Computed values

monoclinic Hg2Mg2STe3 [Pm] / DFT (LDA) (remark: doubtful: it includes the strain energy of another functional's geometry) / formation energy -0.55 eV per atom
tetragonal TaNi9Si2 (tantalum nickel silicide) [P4/mmm], neutral missing Ni atom (VNi) (site 2 of 4), vs. pure elements, 48 atoms/cell / DFT-r2SCAN / formation energy 1.55 eV
tetragonal PdIn2 intermetallic [I4/mcm], neutral missing In atom (VIn), supercell size: 24 atoms / DFT-PBEsol / density of states within about 0.4 eV of the Fermi level 0.407 states/eV per atom
Zr4Au4AlGa3 [P-43m] / DFT-PBEsol / bulk modulus 130 GPa
ZrTi3Fe4H4 [Fmm2] / DFT-PBEsol / bulk modulus 192 GPa
monoclinic BeZnS2 (beryllium zinc sulfide) [Cm] / DFT-PBEsol (remark: without LO-TO splitting) / highest zone-center phonon 567 cm⁻¹
monoclinic MgSe2 (magnesium selenide) [C2/m], (010) surface plane, 8.9 Å slab / DFT-HSE06 / calculated band gap 0.81 eV
CaMnCl4, sheet / DFT (LDA) / ionization energy 6.86 eV